DFT results

Crystal  Theory  Remark  Result
tetragonal AgTaF₆(110) grown on cubic SrTiO₃(110)  r²SCAN+rVV10  -  work of separation 1.32 J/m²; shortest distance across 1.86 Å; interface dipole 1.06 eV
hexagonal Ru(0001) grown on hexagonal MoTe₂(0001)  r²SCAN+rVV10  this method failed a lab check: work of separation  work of separation 1.60 J/m²